Simulation summary

Q: What does PBE0-D3(BJ)//ωB97X-D3(BJ) give for the gas-phase dissociation Me2S2 → CH3SS + CH3 (parent molecule: dimethyl disulfide) (remark: not checked against measurements)?
A: The bond dissociation energy at 0 K is 2.40 eV.

Task: estimate the LDA result for tetragonal P42/nmc HfO₂ with Sn substituting 25% of the cations (zero pressure, one Hf₂₄Sn₈O₆₄ SQS) (remark: not checked against measurements; the tetragonal cell is distorted, and is tetragonal only on average).
Answer: calculated band gap (counting any defect levels) 3.51 eV

Task: estimate the RPBE result for B at the Ir/TiN coincidence phase boundary with (111) planes facing each other and N-terminated TiN (area per solute 1.02 nm², supercell with 16:13 surface cells, rotation angle 13.9°, in-plane strains in TiN of 0.8% and 0.8%) (remark: not checked against measurements; an idealized interface, with no sites tried inside the TiN).
Answer: segregation energy from an interstitial site in bulk Ir (negative if bound) (most stable site) -1.47 eV

Q: What does r²SCAN give for the Σ19 (532)[-111] symmetric tilt grain boundary in fcc Ir?
A: The shortest Ir-Ir distance is 2.52 Å.

Q: What does B2GP-PLYP-D3(BJ)//ωB97X-D3(BJ) give for the gas-phase dissociative ionization e⁻ + Zr(OMe)4(OH2) → Zr(OMe)3(OH2) + OCH3⁺ (rearranged) + 2 e⁻ (remark: not checked against measurements)?
A: The thermochemical threshold energy at 0 K is 12.11 eV.

Task: estimate the r2SCAN+rVV10 result for a surface Ge atom (bonded to 3 Ge, and to N of the adsorbate; 0.5 Å below the adsorbate-free surface's top heavy atom) beside intact adsorbed SiMe3(NMe2) on bare Ge(100) in the p(2×2) buckled-dimer reconstruction (0.78 nm⁻² coverage).
Answer: shortest bond length Ge-Ge 2.49 Å, longest bond length Ge-Ge 2.63 Å and bond length Ge-N (to the adsorbate) 2.19 Å

Q: What does r2SCAN with a full core hole give for an O atom (neighbours Zn at 1.93 Å (which has 4 O), Zn at 1.94 Å (5 O), Zn at 1.94 Å (4 O), Zn at 2.10 Å (5 O)) in amorphous In-Ga-Zn oxide (In:Ga:Zn = 5:1:6) (defect-free, quenched sample 1, 1 eV broadening, energy scale calibrated to ZnO's measured peak) (remark: such values missed their lab check; a learned potential made the glass)?
A: The onset of the O K-edge absorption (where the cross-section reaches 0.25 Mb) is 532.46 eV, the centroid of the O K-edge absorption (over 528 to 548 eV) is 538.58 eV, the peak energy of the O K-edge absorption (1st of 2 peaks) is 535.3 eV and the peak energy of the O K-edge absorption (2nd of 2 peaks) is 537.6 eV.

Task: estimate the DD-r2SCAN result for P on Si's site next to interstitial H in 4H-SiC (P63mc) (on the quasi-cubic site of Si, net spin 0 μB at charge +2 and 1 μB at charge +1, in a metastable form at charge +1) (remark: one charge is never the lowest (negative U); it has rearranged away from the named sites; the pair isn't bound at some charges).
Answer: mass-weighted displacement ΔQ between the charge states (+2/+1) 3.06 amu^½ Å and largest displacement of an atom between the charge states (+2/+1) 0.89 Å